First-principles data

With HSE06, we obtain for GaBaSiF [No. 129] (using the BaAlSiF cell parameters) (remark: doubtful) a DOS within ~0.2 eV of E_F of 0.068 states/eV per atom. With BLYP, we obtain for Bi2RuFeO6 [Cm] a DOS within ~0.2 eV of E_F of 0.536 states/eV per atom, a spin polarization near the Fermi level of -63.86 % and a maximum spin magnetic moment on a single atom of 3.529 Bohr magnetons. With optB86b-vdW, we obtain for MnNiN2 [I-42d] a DOS within ~0.2 eV of E_F of 0.736 states/eV per atom. With MS2, we obtain for Pb2Al3MnY3 [No. 189] a DOS within ~0.2 eV of E_F of 0.613 states/eV per atom, a spin polarization near the Fermi level of -21.91 % and a maximum spin magnetic moment on a single atom of 2.952 Bohr magnetons. With r²SCAN, we obtain for BaAu2Si [P63/mmc] (remark: doubtful: the average over energy may be far from the value at the Fermi level itself, and can even change the other way) a DOS within ~0.2 eV of E_F of 0.403 states/eV per atom. Calculations on Nb8Tl [I4/mmm] with PBEsol yield a DOS within ~0.2 eV of E_F of 1.026 states/eV per atom, a G_H of 39.56 GPa, a Hill Young's modulus E_H of 110.2 GPa, a C11 of 204.0 GPa, a C12 of 172.7 GPa and a C13 of 132.3 GPa. Calculations on D022 Al3Zr with MS2 yield a DOS within ~0.2 eV of E_F of 0.335 states/eV per atom and a mean magnitude of the group velocity on the Fermi surface of 6.100 10⁵ m/s. Calculations on Au4AgBa2Sb3 [No. 115] with vdW-DF-cx yield a DOS within ~0.2 eV of E_F of 0.286 states/eV per atom. Calculations on Ir4CoAl5 [P4/mmm] with r²SCAN yield a DOS within ~0.2 eV of E_F of 0.182 states/eV per atom, a spin polarization near the Fermi level of 39.97 % and a maximum spin magnetic moment on a single atom of 0.793 Bohr magnetons. With PBEsol, we obtain for Ir4Au5Ni [P4/mmm] (on the lattice of Ir4Rh5Ni) a DOS within ~0.2 eV of E_F of 1.227 states/eV per atom. Calculations on CrCu2GeSe4 [No. 121] (+3% biaxial (001) strain at constant perpendicular cell length) with r²SCAN yield a DOS within ~0.2 eV of E_F of 0.305 states/eV per atom, a spin polarization near the Fermi level of 97.51 % and a maximum spin magnetic moment on a single atom of 3.786 Bohr magnetons. With TM, we obtain for gamma-SnCu3 [No. 225] (at p = 8 GPa) a DOS within ~0.2 eV of E_F of 0.199 states/eV per atom and a mean magnitude of the group velocity on the Fermi surface of 12.73 10⁵ m/s. Calculations on Os3Cr [No. 59] with r²SCAN yield a DOS within ~0.2 eV of E_F of 0.764 states/eV per atom, a G_H of 224.8 GPa, a Hill Young's modulus E_H of 565.1 GPa, a VRH Poisson's ratio of 0.257, a polycrystalline longitudinal sound velocity of 5.975 km/s and a polycrystalline transverse sound velocity of 3.418 km/s. With r²SCAN, we obtain for CoRu2Mo [No. 25] a DOS within ~0.2 eV of E_F of 0.805 states/eV per atom. Calculations on URhIn [P-62m] (+1.5% biaxial strain in the (0001) plane) with HSE12 yield a DOS within ~0.2 eV of E_F of 0.506 states/eV per atom, a spin polarization near the Fermi level of 0.08 % and a maximum spin magnetic moment on a single atom of 2.062 Bohr magnetons. Calculations on MoO3 [No. 191] with PBEsol yield a DOS within ~0.2 eV of E_F of 0.166 states/eV per atom and a mean magnitude of the group velocity on the Fermi surface of 6.365 10⁵ m/s. Calculations on Pt2SnSi2 [P63/mmc] with HSE03+SOC yield a DOS within ~0.2 eV of E_F of 0.238 states/eV per atom. Calculations on Pd5Ir [No. 12] with r²SCAN yield a DOS within ~0.2 eV of E_F of 1.635 states/eV per atom. With TM, we obtain for In5CoLa [No. 123] (sheared by +0.75% between the [100] and [001] axes) a DOS within ~0.2 eV of E_F of 0.397 states/eV per atom. With r2SCAN+rVV10, we obtain for PdCo2Pt5Ni2 [P2/m] a DOS within ~0.2 eV of E_F of 0.833 states/eV per atom, a spin polarization near the Fermi level of -51.49 % and a maximum spin magnetic moment on a single atom of 2.205 Bohr magnetons. With vdW-DF-cx, we obtain for WVS4 [Cm] a DOS within ~0.2 eV of E_F of 0.508 states/eV per atom. With PBEsol, we obtain for MgTi4N5 [Immm] a DOS within ~0.2 eV of E_F of 0.313 states/eV per atom, a G_H of 199.8 GPa, a Hill Young's modulus E_H of 480.5 GPa, a VRH Poisson's ratio of 0.202, a polycrystalline longitudinal sound velocity of 10.28 km/s and a polycrystalline transverse sound velocity of 6.278 km/s. Calculations on Sn3Ca [No. 221] with PBEsol (remark: doubtful) yield a DOS within ~0.2 eV of E_F of 0.376 states/eV per atom and a mean magnitude of the group velocity on the Fermi surface of 5.224 10⁵ m/s. Calculations on AlAg2Ti [No. 225] with TM yield a DOS within ~0.2 eV of E_F of 0.536 states/eV per atom and a mean magnitude of the group velocity on the Fermi surface of 4.135 10⁵ m/s.